At the r²SCAN+rVV10 level, Zr₂Se₅ (Pmmn) shows a volume of 25.5 Å^3/atom. According to r²SCAN+rVV10, Ga₂SiO₅ (Pnma) has a formation enthalpy of -2.47 eV/atom.